Calculated properties

| formula | symmetry | system | functional | remark | result |
|---|---|---|---|---|---|
| Ta4N5 | No. 87 | Ir diffusing interstitially | r2SCAN | - | Bader charge of Ir (in the lowest state) -0.10 e; magnetic moment of Ir (in the lowest state) 0 μB; relaxation volume (in the lowest state) 10.0 Å³; shortest Ir-N distance (in the lowest state) 1.97 Å |
| extra Ir atom in H-free amorphous silicon oxycarbide with 9% C | - | charge state q = +1, lowest-energy site per supercell, averaged over supercells | r2SCAN | the glass is a bond-switching model | Bader charge of Ir -0.33 e; net spin moment 0.0 μB |
| Ta2C | P-3m1 | Ir on Ta's site | r2SCAN | - | Bader charge of Ir -0.81 e; magnetic moment of Ir 0 μB; relaxation volume -3.4 Å³; shortest Ir-C distance 2.22 Å |
| alpha-Al2O3 | No. 167 | Ir interstitial defect, charge +3, atom: Ir with 6 O at 1.98 to 2.08 Å and 2 Al at 2.26 to 2.56 Å, part of the defect | r2SCAN | metastable, as the same atoms form a lower defect | Bader charge of Ir (ground state) 1.14 e |
| Ir interstitial in a-Sc2O3 | - | charge state q = +2, lowest-energy site per supercell, averaged over supercells | r2SCAN | a learned potential made the glass | Bader charge of Ir 0.82 e; net spin moment 1 μB |